Calculated properties

formula  system  method  net unpaired spin inside the atomic Voronoi polyhedron [electrons]
Si  pair made of a substitutional gold impurity and a substitutional nitrogen impurity, charge +1, spin 1/2, about C1 symmetry, nucleus: Si with 3 Si at 2.32 to 2.37 Å and 1 Au at 2.42 Å, 4.07 Å from the atom with the most spin  PBEsol on HSE06 geometries  0.127